With LDA on r²SCAN+rVV10 geometries, we obtain for a free-standing (111) film of 6 cation layers cut from monoclinic (P21/c) Hf0.5Zr0.5O2 (Hf and Zr in alternate planes, bare, doped with 1 Ge for Hf per 49 Å² cell, dopants in the second cation layer) (remark: not checked against measurements) a ΔE_sol(Ge) (rutile GeO2 in, monoclinic HfO2 out) of 0.709 eV per Ge and a Δ(E_vac,near − E_vac,far) on doping (faces near to and far from the dopants) of 0.12 eV.